Simulation summary

Si: silicon with 1 As added and 2 Si removed, structure dc12d5 by DFT (r2SCAN) -> energy referenced to the starting point -1.04 eV